Tl6TeO12 (space group R-3) / HSE06 + spin-orbit coupling (remark: The holes are so heavy that they may hop rather than move in bands, which the calculation assumes) / equilibrium electron-hole pair density of the undoped crystal at 900 K: 8.7e+17 per cm³
LiLa(CN2)2 (space group P21/m), T = 300 K / r2SCAN meta-GGA / phonon thermal conductivity (κph): 4.9 W/m-K / isotopically pure lattice thermal conductivity: 4.9 W/m-K / κL at 100 nm grain size: 3.6 W/m-K / lattice contribution to the thermal diffusivity: 2.3 mm²/s / heat-capacity-weighted anharmonic phonon linewidth as a percentage of frequency: 2.1
BaNbSbO6 (space group P-31c), W_Nb defect / r2SCAN with HSE06 band edges / photoluminescence linewidth at room temperature for recombination of a valence-band hole with the defect in charge state 0: 0.53 eV
Lu2Co7 (space group R-3m) / r2SCAN meta-GGA / lutetium 5d density of states at the Fermi energy per eV per lutetium atom: 0.40 / lutetium 4f density of states at the Fermi energy per eV per lutetium atom: 0.005 / cobalt 3d density of states at the Fermi energy per eV per cobalt atom: 0.76
Ba2MgPt (space group P3m1) / r2SCAN+rVV10 / net spin moment: 0.01 μ_B/atom
I-42d SiO2(101) on P-3m1 CaMg2Sb2(10-11) / r2SCAN+rVV10 / work of separation (WoS): 0.51 J/m^2 / interfacial dipole: 0.80 eV
AgNbTeO6 (space group P-31c) / HSE06 + spin-orbit coupling / σ/τ at zero doping and T = 900 K: 5.8e-05 ×10¹⁸ per Ω m s
CaYMg (space group P4/nmm) / r2SCAN meta-GGA / EFG tensor eigenvalue Vzz for Ca: -0.73 ×10²¹ V/m² / asymmetry parameter of the electric field gradient at Ca: 0.00 / magnitude of the Ca quadrupole coupling constant: 0.721 MHz / highest nuclear quadrupole resonance frequency of calcium: 0.154 MHz / EFG tensor eigenvalue Vzz for Y: 3.36 ×10²¹ V/m² / asymmetry parameter of the electric field gradient at Y: 0.00